- Au<sub>3</sub>PS<sub>4</sub> (space group Pmn2<sub>1</sub>), on the lattice of Ag3PS4: GGA-PBEsol mean NN distance 2.217 Å, average nearest-neighbor distance at the 4-coordinate Au site 2.568 Å
- FeNi<sub>2</sub>O<sub>4</sub> (space group Fd-3m), -2.25% biaxial strain in the (001) plane, other dimensions held: GGA-PBEsol (remark: doubtful) mean NN distance 1.809 Å, minimum first-shell distance around Ni 1.932 Å, largest Ni–ligand distance in the first coordination shell 1.944 Å